Simulation summary

Formula; Case; Method; Remark; Number of delocalised electrons contributed per dopant
wurtzite CdS, space group P6₃mc (No. 186), doped with Cl at 2.78% of the S sites (5.5×10^20 cm^-3); non-SOC calculation, ordered array of charge-neutral dopants, undoped r2SCAN+rVV10 cell parameters; DFT-r2SCAN; not checked against measurements; 1
α-Ga2O3 (R-3c) with F on 1.04% of the O sites (6.5×10²⁰ cm⁻³); periodic array of neutral dopants, at the undoped r2SCAN lattice, no spin-orbit coupling; TASK on r2SCAN geometries; not checked against measurements; 1